Simulation summary

* gas-phase CuCl + HBr → CuHBrCl oxidative addition transition state, triplet pathway: ωB97X-D3(BJ) r(Br–H) for the bond being broken 1.49 angstrom, Mayer bond order (MBO) of the Br–H bond being broken 0.77, distance between the Cu and Br atoms of the bond being made 2.75 angstrom, Mayer bond order of the forming Cu-Br bond 0.35, distance between the Cu and H atoms of the bond being made 2.03 angstrom, Mayer bond order of the forming Cu-H bond 0.24
* gaseous SiH2, name: silylene: binary-encounter-Bethe (BEB) theory on G0W0 levels//ωB97X-D3(BJ) (remark: not checked against measurements) total electron-impact ionization cross section at 10 eV 0.115 Å², total electron-impact ionization cross section at 12 eV 0.606 Å², total electron-impact ionization cross section at 15 eV 1.55 Å², total electron-impact ionization cross section at 20 eV 2.86 Å², total electron-impact ionization cross section at 30 eV 4.34 Å², total electron-impact ionization cross section at 50 eV 5.01 Å²
* C-type Y$_{2}$O$_{3}$, Ni substitutional on Y (Ni$_\text{Y}$), Y site with O coordination number 6 and average bond distance 2.28 Å, supercell moment 0 μB for charge +1, 1 μB for charge 0: DFT-r2SCAN (remark: a lower electronic state was found; the host also self-traps holes; such barriers missed their lab check, and real ones can be far lower) ΔE$_{b}$ for hole capture, q = 0 (classical, from potential energy curves along the configuration coordinate) 0.01 eV, Marcus barrier for hole capture in charge state 0 0.01 eV
* MgZnSe2 (P-4m2), interstitial Pd, an ordered alloy: r²SCAN+rVV10 (remark: this charge state isn't settled) QTAIM charge of the Pd atom with the defect in the +2 charge state 0.22 e